With r²SCAN, we obtain for Al2PSb (P3m1, #156) (-1.5% uniaxial strain along [11-20], other dimensions held) a harmonic mean of the directional hole effective masses of 0.284 m_0, a strain energy Es of 2.207 meV atom⁻¹ and a uniaxial stress (+ tensile, − compressive) of -1.934 GPa.

Calculations on Sc2AlN3 (Immm) (-0.5% biaxial strain in the (001) plane) with MS2 yield a harmonic mean of the directional hole effective masses of 0.397 m_0, a strain energy Es of 0.930 meV atom⁻¹ and a mean in-plane normal stress in the tension-positive convention of -2.642 GPa.

With r2SCAN+D3(BJ), we obtain for CdSSe4 (Pmn21) (-1.6% uniaxial strain along [100]) a harmonic mean of the directional hole effective masses of 0.535 m_0, a strain energy Es of 1.374 meV atom⁻¹ and a uniaxial stress (+ tensile, − compressive) of -0.804 GPa.

Calculations on Na5AuO2S (P4/mmm) with GLLB-SC yield a harmonic mean of the directional hole effective masses of 1.637 m_0.